Computed values

HSE06 run on Mg on Ga's site with added H near the interface of SiO2 on the polar faces of GaN, Ga-face GaN(0001)/SiO2, interface no. 1, 3.5 Å on the GaN side (remark: one site in one model; not checked against measurements) finished: passivation reaction energy (negative if exothermic) exchanging atoms with H2 molecules (Fermi level at mid-gap of GaN) = -0.16 eV
HSE06 run on an O vacancy with added H near the interface of HfO2 on GaN(0001), 0.8 Å into the amorphous HfO2 from interface 1, the Ga face, (0001), of GaN against HfO2 (remark: one site in one model; includes a wider rearrangement of the stack; a lower structure may be missing; not checked against measurements) finished: passivation reaction energy (negative if exothermic) exchanging atoms with H2 molecules (Fermi level at mid-gap of GaN) = -0.87 eV
HSE06+D3(BJ) run on O vacancy with added 2 H near the interface of amorphous Al2O3 on SnO(001), depth in SnO = 2.7 Å, relative to interface 1 (remark: one site in one model; includes a wider rearrangement of the stack; a lower state of another sort isn't counted; the passivant doesn't stay bonded at the defect; not checked against measurements) finished: passivation reaction energy (negative if exothermic) exchanging atoms with H2 molecules (Fermi level at mid-gap of SnO) = 0.09 eV
r²SCAN run on Si vacancy with added 2 H near the interface of SiO2 on the polar faces of 4H-SiC, 0.7 Å into the 4H-SiC from its (0001) silicon-face interface with SiO2 (interface 1) (remark: one site in one model; the defect moves or rebonds away from this site; includes a wider rearrangement of the stack; not checked against measurements) finished: passivation reaction energy (negative if exothermic) exchanging atoms with H2 molecules (Fermi level at mid-gap of 4H-SiC) = -2.73 eV
HISS run on W on Ga's site with added H near the interface of amorphous Al2O3 on β-Ga2O3(-201), 7.0 Å inside β-phase Ga2O3 from interface #1 (remark: one site in one model; the passivant doesn't stay bonded at the defect; not checked against measurements) finished: passivation reaction energy (negative if exothermic) exchanging atoms with H2 molecules (Fermi level at mid-gap of β-Ga2O3) = -0.14 eV
HSE06+D3(BJ) run on O dangling bond (backed by one Hf) with added H near the interface of amorphous HfO2 on monolayer WS2, at a depth of 2.0 Å in amorphous HfO2 from interface 1 (remark: one site in one model; a lower structure may be missing; not checked against measurements) finished: passivation reaction energy (negative if exothermic) exchanging atoms with H2 molecules (Fermi level at mid-gap of monolayer WS2) = -2.43 eV
HISS run on H-decorated N_Si near the (001) Si–Si4O5N2 interface, Si side of interface 1, d = 7.3 Å (remark: one site in one model; the passivant doesn't stay bonded at the defect; not checked against measurements) finished: passivation reaction energy (negative if exothermic) exchanging atoms with H2 molecules (Fermi level at mid-gap of Si) = -0.68 eV
HSE06 run on Si vacancy with 3 added H near the amorphous SiO2/amorphous InGaZnO4 interface, at a depth of 1.8 Å in amorphous SiO2 from interface 1 (remark: one site in one model; includes a wider rearrangement of the stack; not checked against measurements) finished: passivation reaction energy (negative if exothermic) exchanging atoms with H2 molecules (Fermi level at mid-gap of amorphous InGaZnO4) = -5.78 eV
HSE06 run on V_As–2H complex near the Al2O3/As-terminated In0.5Ga0.5As(001) interface, 1.1 Å deep in In0.5Ga0.5As, interface 1, top As-terminated In0.5Ga0.5As(001)/Al2O3 interface (remark: one site in one model; not checked against measurements) finished: passivation reaction energy (negative if exothermic) exchanging atoms with H2 molecules (Fermi level at mid-gap of In0.5Ga0.5As) = -0.38 eV
r²SCAN run on missing O atom with 2 H atoms added, near the boundary of monoclinic HfO2(001) on amorphous SiO2, at a depth of 6.2 Å in amorphous SiO2 from interface 1 (remark: one site in one model; not checked against measurements) finished: passivation reaction energy (negative if exothermic) exchanging atoms with H2 molecules (Fermi level at mid-gap of monoclinic HfO2) = -0.50 eV
HISS run on C on Si's site with added H near the interface of SiO2 on Si(001) (model 3), 3.6 Å into the Si from interface 1 (remark: one site in one model; not checked against measurements) finished: passivation reaction energy (negative if exothermic) exchanging atoms with H2 molecules (Fermi level at mid-gap of Si) = -0.06 eV
r²SCAN run on N_O + H near the interface of amorphous Al2O3 on amorphous InGaZnO4, at a depth of 2.7 Å in amorphous InGaZnO4 from interface 2 (remark: one site in one model; the defect moves or rebonds away from this site; an unsure charge correction; the passivant doesn't stay bonded at the defect; includes a wider rearrangement of the stack; its depth differs with its charge; not checked against measurements) finished: passivation reaction energy (negative if exothermic) exchanging atoms with H2 molecules (Fermi level at mid-gap of amorphous InGaZnO4) = -0.88 eV